First-principles data

With r2SCAN on r2SCAN+rVV10 geometries, we obtain for a surface O atom (bonded to Si, and to Hf of the adsorbate; 0.2 Å below the adsorbate-free surface's top heavy atom) beside the adsorbed product of the step O-H* + HfCp2Cl2 → O-Hf(C5H5)2Cl* + HCl on hydroxylated α-cristobalite SiO2(101) (single silanols, 4.9 OH/nm²) (surface concentration Γ = 0.61 nm⁻²) (remark: the product may have lower forms) a Q_Bader of O (ground state) of -1.46 e and a Q_Bader of O (final state, incl. core-hole charge) of -0.84 e.
Calculations on a complex of substitutional Al on the Hf site and an O monovacancy (Al(Hf)–V(O)) in baddeleyite-type HfO2 (defect charge -1, O site with CN = 4, host d(O–Hf) = 2.14–2.25 Å) with r²SCAN (remark: the vacancy's electrons may be shared out unevenly) yield a mean Bader charge on 2 O atoms at 2.0 Å from the defect centre of -1.46 e, a mean Bader charge on 2 O atoms at 2.2 Å from the defect centre of -1.40 e, a q_Bader(Hf) for one atom 2.6 Å from the defect center of 2.08 e, a q_Bader(Hf) for one atom 2.7 Å from the defect center of 2.38 e, a q_Bader(Hf) for one atom 3.0 Å from the defect center of 2.30 e and a net Bader charge of one oxygen atom located 3.0 Å from the center of the defect, for the lower-valued of 2 kinds of site there of -1.42 e.